Simulation summary

[LDA] Ti2N2O (I4/mmm, tetragonal): shear modulus (Hill average) = 44.70 GPa, Young's modulus (Hill average) = 124.3 GPa, elastic constant C11 = 232.1 GPa, elastic constant C12 = 198.0 GPa, elastic constant C13 = 146.9 GPa
[PBEsol] AlIn3P4 (Pm-3m, cubic): formation energy = -0.07 eV/atom
[PBEsol] Ti3TaNb2W3Al3 (Cmm2): bulk modulus = 172 GPa
[r2SCAN] Ca2SnF8 (C2/m, monoclinic), shear strain of +2.25% between the [010] and [001] directions: energy relative to the unstrained cell = 0.350 meV/atom, shear stress = 0.360 GPa